DFT results

Task: estimate the PBEsol result for Ga2Sn4BiAs [Aem2] (+2.4% biaxial strain in the (001) plane).
Answer: volume 31.8 Å³/atom

Q: What does HSE06+D3 give for Ga3AlTeSe3 [P3m1] (+1.5% biaxial strain in the (0001) plane)?
A: The lattice constant a is 3.895 Å, the lattice constant c is 33.09 Å, the density is 4.589 g/cm³, the mean distance to the nearest neighbour is 2.500 Å, the shortest distance from Al to its first shell of neighbours is 2.486 Å and the longest distance from Al to its first shell of neighbours is 2.617 Å.

Task: estimate the PBEsol result for NiAuCo3In [P-6m2].
Answer: formation energy 0.25 eV/atom

Task: estimate the PET-OMat-S+D3(BJ) (machine-learned potential) result for BiInCl6 [R-3].
Answer: formation energy -1.31 eV/atom

Q: What does SevenNet-l3i5 (machine-learned potential) give for Ga2Te3 [I41md]?
A: The volume is 36.7 Å³/atom.

Q: What does AM05 give for LuGa3C3 [Cc] (remark: doubtful: it includes the strain energy of another functional's geometry)?
A: The formation energy is 0.33 eV/atom.

Q: What does LDA give for CaPdCuGa2 [I-4m2]?
A: The density of states within about 0.2 eV of the Fermi level is 0.451 states/eV per atom.

Task: estimate the PBEsol result for VBPO [P4/nmm].
Answer: density of states within about 0.2 eV of the Fermi level 0.486 states/eV per atom, spin polarisation near the Fermi level 44.00 % and largest spin moment on one atom 2.077 μB

Task: estimate the BLYP result for V2CrFe [Fm-3m] (on the lattice of V2MoFe).
Answer: density of states within about 0.2 eV of the Fermi level 0.733 states/eV per atom and largest spin moment on one atom 0.001 μB

Task: estimate the LAK result for Sr4PbSe5 [I4/mmm] (on the lattice of Sr4PbS5).
Answer: hole mass (harmonic mean over directions) 0.211 m_e

Q: What does PBEsol give for WIrO4 [Cmmm] (-1% biaxial strain in the (100) plane)?
A: The density of states within about 0.2 eV of the Fermi level is 0.255 states/eV per atom, the energy relative to the unstrained cell is 4.693 meV/atom and the mean in-plane stress, positive in tension is -6.653 GPa.

Q: What does PBEsol give for Ru2MoAl7Co [Cm] (remark: without LO-TO splitting)?
A: The highest zone-center phonon frequency is 400 cm-1.

Q: What does PET-OMAD-S (machine-learned potential) give for Ga [R-3m]?
A: The elastic constant C11 is 69.50 GPa, the elastic constant C12 is 53.27 GPa, the elastic constant C13 is 44.08 GPa, the elastic constant C33 is 71.85 GPa and the elastic constant C44 is -16.37 GPa.

Q: What does AM05 give for TaHf7N4 [P3m1] (+0.8% biaxial strain in the (0001) plane)?
A: The density of states within about 0.4 eV of the Fermi level is 0.594 states/eV per atom.

Q: What does DD-PBE0+SOC give for C5Cl2BrI2N [P2_1/c]?
A: The theoretical band gap is 4.33 eV.

Task: estimate the GFN1-xTB (tight binding) result for InAl3P3N [Pmm2].
Answer: volume 20.2 Å³/atom

Q: What does DD-RSH-CAM give for GaAlPAs [Pmm2] (+2.25% biaxial strain in the (100) plane)?
A: The theoretical band gap is 1.71 eV.

Task: estimate the LDA result for ordered Mg0.25Hg0.75S0.75Te0.25 [P3m1] (remark: doubtful: it includes the strain energy of another functional's geometry).
Answer: formation energy -0.53 eV/atom

Task: estimate the r2SCAN result for Ba2SrTi3O9 [Cm] (+3% shear strain between [001] and [100]).
Answer: energy relative to the unstrained cell 2.963 meV/atom and shear stress 2.975 GPa

Q: What does r2SCAN give for Ca3SnF2 [Cmcm] (at 0.5 GPa)?
A: The theoretical smallest direct gap is 1.295 eV.

Task: estimate the PBEsol result for SrPbZr3O8 [Cm].
Answer: mean electron effective mass 1.66 m_e

Q: What does r²SCAN+D3(BJ) give for ordered NbReS2.5Te1.5 [P3m1]?
A: The density of states within about 0.4 eV of the Fermi level is 0.738 states/eV per atom.

Task: estimate the r2SCAN result for Sc2HfAs3 [I4/mmm].
Answer: volume 20.1 Å³/atom

Q: What does MACE-MPA-0 (machine-learned potential) give for SrLi2Pd [Cmcm]?
A: The bulk modulus is 26 GPa.